{"formula": "reaction Ni(tmeda)Cl2* + Al* → Ni(tmeda)Cl* + AlCl* on Al/Ni-terminated NiAl(110) precovered with 12.2 Al per nm²", "case": "1.64 nm² cell, tmeda: tetramethylethylenediamine", "xc": "rev-vdW-DF2", "remark": "the surface itself rearranges", "Ni–Cl distance in the transition state, breaking bond [Å]": 2.32, "Cl-Al bond length in the transition state (forming bond) [Å]": 3.27, "TS imaginary mode frequency with a frozen slab (absolute value) [cm-1]": 22, "ZPE difference between transition state and initial state [eV]": -0.01}